Calculated properties

With r2SCAN, we obtain for the (010) BaRu2Ge2 surface [Fddd, no. 70] (thickness t = 13.1 Å) a calculated band gap of 0.00 eV.

Calculations on InNiF6 [R-3, no. 148] with MACE-MPA-0 (machine-learned potential) (remark: without LO-TO splitting) yield a highest zone-center phonon of 483 cm-1.

Calculations on a neutral S vacancy (site 5 of 5) in W2Sn2S7Se [Cm, no. 8] (36 atoms per supercell, pure elements as reference) with r2SCAN yield a formation energy of 1.43 eV.

Calculations on a neutral O vacancy (site 3 of 3) in double perovskite LiLa2MoO6 (periodic cell with 40 atoms) with HSE06 yield a calculated widest gap near the Fermi level of 2.038 eV, a calculated gap between filled and empty levels of 1.565 eV and a net spin moment of the cell of 6 μB.

Calculations on a neutral Ag vacancy (site 3 of 4) in Ag5In2Sn [Pmmm, no. 47] (periodic cell with 32 atoms) with HSE06 (remark: doubtful: the k-mesh, or the interpolation on it, may be too coarse) yield a density of states within about 0.4 eV of the Fermi level of 0.286 states/eV per atom.

Calculations on a neutral Na-on-Ag antisite defect in NaAgF4 [I4/mcm, no. 140] (24 atoms per supercell, pure elements as reference) with TM (remark: doubtful: it includes the strain energy of another functional's geometry) yield a formation energy of 0.31 eV.

Calculations on Bi substituting for As (site 6 of 7) in Ga5Al3PAs7 [P1] (1 in 14) with PET-MAD-S 1.6 (machine-learned potential) yield a substitution energy of 1.65 eV.

With HLE16, we obtain for a neutral Zn-on-Se antisite defect (site 5 of 6) in Cd5ZnSe6 [P3m1, no. 156] (periodic cell with 36 atoms) a calculated widest gap near the Fermi level of 0.990 eV and a calculated gap between filled and empty levels of 0.000 eV.

Calculations on In2SeS [Imm2, no. 44] with rVV10 yield a volume of 29.2 Å³/atom.

Calculations on a neutral Ag vacancy (site 2 of 4) in Pt3Ag2 [P1] (30-atom cell) with PBEsol yield a density of states within about 0.4 eV of the Fermi level of 0.895 states/eV per atom.

With r2SCAN, we obtain for the (11-20) FeCo3Ni3 surface [R3m, no. 160] (thickness t = 6.1 Å) a surface energy of 2.41 J/m2.

With r2SCAN, we obtain for Mo2CoNiGe2 [Pmc21] a volume of 13.3 Å³/atom.

Calculations on Zr3GeO8 [I-42m, no. 121] with GW (G₀W₀@PBEsol) yield a calculated widest gap near the Fermi level of 5.734 eV and a calculated gap between filled and empty levels of 5.734 eV.

Calculations on a Te substitutional on Cl in a sheet of CaZnAsCl (on 1 of 8 sublattice sites) with r2SCAN yield a lattice constant a of 4.133 Å, a height between the outermost atoms of 10.40 Å, a mean distance from the doped site to its 3 nearest neighbours of 2.984 Å and a change in area per atom of 0.000 %.

Calculations on the (11-20) Ba2ZnAl surface [R3m, no. 160] (thickness t = 6.7 Å) with r²SCAN+SOC yield a calculated band gap of 0.00 eV.

Calculations on HfZrGe2 [R-3m] with optB88-vdW yield a density of states within about 0.4 eV of the Fermi level of 0.274 states/eV per atom.